formula; system; method; result
gaseous NbCl4(NHtBu)⁻; doublet, anion of: (tert-butylamido)tetrachloroniobium; ωB97X-D3(BJ); "Hirshfeld charge q(Nb) 0.60 e; lowest Hirshfeld partial charge on any Cl atom -0.38 e; highest Hirshfeld charge on any Cl atom -0.31 e; HPA charge on the NHtBu ligand -0.26 e; Hirshfeld atomic spin population of niobium 0.82; lowest Hirshfeld spin population on a single Cl atom 0.01"
gaseous Nb(O)H(OiPr)2; name: hydridodiisopropoxooxoniobium; ωB97X-D3(BJ); "Hirshfeld charge q(Nb) 0.85 e; Hirshfeld charge on the terminal O atom bonded to the central Nb -0.42 e; Hirshfeld charge on the terminal H atom bonded to the central Nb -0.17 e; Hirshfeld charge on each isopropoxo ligand -0.13 e"